Calculated properties

formula; symmetry; functional; theoretical energy gap [eV]
FrK2Yb(PO4)2; P-3m1, #164; HSE06 hybrid DFT; 4.41